Calculations on SnGeSi2O8 (P1) with r2SCAN (remark: doubtful: it includes the strain energy of another functional's geometry) yield a ΔE_mix vs. C2 GeSiO4 and C2 SnSiO4 of -0.357 meV per atom.